Simulation summary

* Pa2Mo (I4/mcm), (211) surface: r2SCAN+rVV10 (remark: perhaps lowered by a distortion) surface energy 1.7 J/m²
* Cd2SCl2 (P-3m1), (0001) surface: r2SCAN+rVV10 surface energy 0.1 J/m²
* tetragonal SrNi₂Sb₂ (strontium nickel antimonide) (I4/mmm), (103) facet, spin polarisation off: r2SCAN+rVV10 surface energy 0.7 J/m²
* ZrTiO4 (I-4m2), (213) surface: r2SCAN surface energy 1.1 J/m²
* LiMgHf2Al2 (P-4m2), (001) surface: PBE surface energy 1.1 J/m²
* rhombohedral KZrS₂ (potassium zirconium sulfide) (R3̄m), (101̄7) facet: PBE surface energy 0.3 J/m²
* trigonal LaTlTeSe (0001) surface (P3m1): r2SCAN+rVV10 surface energy 0.4 J/m²
* cubic Li₂PdGa intermetallic (F4̄3m), (100) facet: r2SCAN+rVV10 surface energy 1.2 J/m²
* NaNb2O4 (Pmm2), (010) surface: r2SCAN surface energy 0.6 J/m²
* hexagonal CuSbTe₂ (101̄2) surface (P6₃mc): r2SCAN+rVV10 (remark: may be polar) surface energy 0.4 J/m²
* AcPt (Pm-3m), (211) surface: PBE surface energy 0.6 J/m²
* monoclinic Ba₂PdAu intermetallic (P2₁/m), (101) facet: r2SCAN surface energy 0.5 J/m²
* α-VIr (Cmmm), (110) surface: r2SCAN+rVV10 surface energy 3.0 J/m²
* Er3Pt2 (I4/mcm), (112) surface: r2SCAN surface energy 1.2 J/m²
* cubic Ba₂RhTaO₆ (barium rhodium tantalum oxide) (Fm3̄m), (210) facet: r2SCAN surface energy 1.5 J/m²
* NiPtGe (P-62m), (11-21) surface, no spin: r2SCAN surface energy 1.3 J/m²